Calculated properties

Task: estimate the r²SCAN result for SrAu3Zn2 (P6/mmm, #191).
Answer: plasma energy ħω_p 6.55 eV, Fermi velocity vF (rms) 10.3 ×10⁵ m/s, electrical resistivity times electron MFP 12.5 ×10⁻¹⁶ Ω m², smallest principal plasma frequency 5.43 eV, maximum plasma frequency 8.34 eV and product of resistivity and electron mean free path along the most favourable axis 8.25 ×10⁻¹⁶ Ω m²

Q: What does r2SCAN+U give for SrMn2O4 (Pmmn, #59)?
A: The electron effective mass along [100] is 1.0 m₀ and the b-axis electron effective mass is 40 m₀.

Q: What does r²SCAN give for Fe4Ni2GeSi (P-4m2)?
A: The elastic stiffness constant C11 is 344 GPa, the elastic stiffness constant C12 is 81.8 GPa, the elastic stiffness constant C13 is 170 GPa, the elastic stiffness constant C33 is 254 GPa, the elastic stiffness constant C44 is 132 GPa and the elastic stiffness constant C66 is 45.5 GPa.

Task: estimate the r2SCAN+U+rVV10 result for CuClF (Pmmn, #59).
Answer: volume per atom 17.3 Å³/atom